Computed values

Crystal & Symmetry & System & Theory & Remark & Result \\
\hline
Ga2B5N6As & Cm, No. 8 & Cd_Ga (3-fold site), 1/6 substitution & r2SCAN & doubtful: a missing or small moment may come from starting with too little spin, or none & calculated HOMO-LUMO energy gap ΔEHL 0.000 eV \\
trigonal elemental selenium & P3121, No. 152 & Mn_Se, dopant: Mn, 5.56% & HSE06 & - & calculated HOMO-LUMO energy gap ΔEHL 0.000 eV; net spin magnetization integrated over the cell 3 Bohr magnetons; largest single-site spin moment (m_max) 3.987 Bohr magnetons \\
tetragonal Ru2Ge3 & - & Mo_Ge (5-fold site), dopant: Mo, 8.33% & MVS & - & calculated HOMO-LUMO energy gap ΔEHL 0.000 eV \\
In3Ga3As4Sb2 & Pmm2, No. 25 & Sn_Sb (next to 4 In), 1/4 substitution & r2SCAN & - & calculated HOMO-LUMO energy gap ΔEHL 0.000 eV \\